Simulation summary

Within r2SCAN, ScAgTiS4 (Imma) is found to have a formation energy per atom of -1.48 eV atom⁻¹.
La2WO6 (Pmn21) was studied in BLYP (remark: doubtful: it includes the strain energy of another functional's geometry), where its formation energy per atom equals -3.13 eV atom⁻¹. In the lab, La2WO6 (phase not stated) shows a formation enthalpy of -2807 kJ/mol.
orthorhombic HfGa2 (Cmmm, #65) was studied in PBEsol, where its formation energy per atom equals -0.51 eV atom⁻¹.
Within r2SCAN+D3(BJ), trigonal HgGaTeI (P3m1, #156) is found to have a formation energy per atom of -0.44 eV atom⁻¹.
Within BEEF-vdW, tetragonal Au3InSb2 (I4/mmm, #139) (remark: doubtful: it includes the strain energy of another functional's geometry) is found to have a formation energy per atom of -0.04 eV atom⁻¹.
monoclinic Ti3Al7 (C2/m, #12) was studied in HSE06 (remark: doubtful: it includes the strain energy of another functional's geometry), where its formation energy per atom equals -0.46 eV atom⁻¹.
Within PBEsol, Nb3Mo2CrC5N (Cm) (remark: not the ground state) is found to have a formation energy per atom of -0.20 eV atom⁻¹.
orthorhombic ZnHgPb8Se8Te2 (Amm2, #38) was studied in PET-OMAD-S (machine-learned potential), where its formation energy per atom equals -0.40 eV atom⁻¹.